1. yttrium aluminum garnet (Al5O12Y3), Ru_i center: DD-RSH-CAM (remark: a lower state may be missing; less sure for a partly filled d or f shell; the host's gap may be too wide; this method missed its lab check) (+4/+5) CTL above the VBM 1.64 eV, (+4/+5) CTL below the CBM 6.45 eV, (+3/+4) CTL above the VBM 2.34 eV, (+3/+4) CTL below the CBM 5.75 eV, (+2/+3) CTL above the VBM 3.50 eV, (+2/+3) CTL below the CBM 4.59 eV
2. polar orthorhombic HfO2 (space group Pca21), Al_i center: G0W0 from r2SCAN + r2SCAN relaxation energies (remark: a lower state may be missing; the host's gap may be too narrow; the carriers probably lie mostly on the host's atoms; not converged with the cell's size; not checked against measurements) (−1/+1) CTL above the VBM 5.27 eV
3. complex of Re_Mo and a nearby H adatom in unsupported monolayer 2H-MoTe2: r2SCAN+rVV10 (remark: the same atoms are lower as another defect; such values missed their lab check) (+1/+2) CTL above the VBM -0.04 eV, (+1/+2) CTL below the CBM 1.22 eV, (+2/+1) transition level referenced to vacuum -5.12 eV, (0/+1) CTL above the VBM 0.58 eV, donor ionization energy (0/+1) 0.59 eV, (+1/0) transition level referenced to vacuum -4.49 eV
4. wurtzite AlN (space group P63mc), N on Al's site, net spin 0 μB at charge 0 and 1 μB at charge -1, in a metastable form at charge -1: DD-r2SCAN acceptor ionization energy (−1/0) 3.29 eV, (−1/0) CTL below the CBM 3.36 eV
5. 3C-SiC (space group F-43m), interstitial Mo: G0W0 from r2SCAN + r2SCAN relaxation energies (remark: a lower state may be missing; less sure for a partly filled d or f shell; a charge may not be stable; an unsure finite-size correction; not converged with the cell's size; not checked against measurements) (+3/+4) CTL above the VBM 0.08 eV
6. vacancy of Se beside a vacancy of Se across the layer in free-standing monolayer 2H-WSe2: r2SCAN+rVV10 + SOC (remark: such values missed their lab check) acceptor ionization energy (−1/0) 1.21 eV, (−1/0) CTL below the CBM 0.20 eV, (0/-1) transition level referenced to vacuum -3.88 eV, (−2/−1) CTL above the VBM 2.04 eV, (−2/−1) CTL below the CBM -0.63 eV, (-1/-2) transition level referenced to vacuum -3.05 eV
7. Te-site C in free-standing 2H-WTe2 single layer: dielectric-dependent range-separated hybrid r2SCAN (remark: such values missed their lab check) acceptor ionization energy (−1/0) 1.23 eV, (−1/0) CTL below the CBM 0.67 eV, (0/-1) transition level referenced to vacuum -3.97 eV
8. diamond cubic Si (space group Fd-3m), Au_Si center, net spin moment: 2 μB for charge +1, 1 μB for charge 0: HISS (remark: the spin is unsure; this method missed its lab check) (0/+1) CTL above the VBM 0.39 eV, donor ionization energy (0/+1) 1.03 eV [measured: Si (Fd-3m): defect level above the valence band = 0.33 eV (for Au, donor, p-type silicon, resistivity), defect level below the conduction band = 0.76 eV (for Au, donor level)]